Within DFT (r2SCAN), an O atom (neighbours Ga at 1.81 Å (which has 4 O), Zn at 1.99 Å (4 O), Zn at 2.05 Å (4 O), Zn at 2.06 Å (3 O); 2.8 Å from the defect) at an O vacancy holding one H (charge +1; as H on metal; the missing O was bonded to 1 Ga and 2 Zn; nearest metals Ga at 1.9 Å, Zn at 2.1 Å, Zn at 2.2 Å, Zn at 3.0 Å and Ga at 3.0 Å) in amorphous InGaZnO4 of low density (5.24 g/cm³) (remark: not checked against measurements; a learned potential made the glass; includes a lasting rearrangement of the glass; without the cell's charged background, about 0.2 eV higher per unit of positive charge; with the core hole its sign may differ) is found to have an initial-state O 1s core-level shift (CLS) from the mean O binding energy in the defect-free film of 0.81 eV and an initial-state ΔBE(O 1s) vs. the same atom without the defect of 0.48 eV.
Within DFT (r2SCAN), an O atom (bonded to 3 In and 1 Zn; 3.61 Å from the defect) at interstitial H (charge -1; as a hydroxyl; nearest metals In at 2.6 Å, In at 2.7 Å, In at 2.9 Å, In at 2.9 Å and Ga at 3.2 Å) in amorphous InGaZnO_x (In/Ga/Zn molar ratio 3/2/1) (remark: not checked against measurements; a learned potential made the glass; it may ionize in a larger cell; metals trap two of the electrons, and in HSE06 such forms are almost never as stable as charge +1; without the cell's charged background, about 0.2 eV higher per unit of positive charge; with the core hole its sign may differ) is found to have an initial-state O 1s core-level shift (CLS) from the mean O binding energy in the defect-free film of -0.09 eV and an initial-state ΔBE(O 1s) vs. the same atom without the defect of -0.01 eV.